tetragonal Nb<sub>4</sub>C<sub>5</sub> (I4/m, no. 87) was studied in PBEsol+DMFT, where its highest long-lived on-site d-electron moment in the paramagnetic (PM) phase equals 0.028 μ_B, its largest instantaneous d-electron local moment equals 1.630 μ_B and its quasiparticle mass enhancement equals 1.027.